When Ta on Hf's site near the interface of monoclinic HfO2(001) on amorphous SiO2 (distance from interface 2 into m-HfO2: 1.0 Å, site bonded to 7 oxygen atoms) is calculated with TASK (remark: one site in one model; the same calculation in HSE06 missed its lab check), the U_eff = E(q+1) + E(q−1) − 2E(q) at q = 0 is 0.58 eV.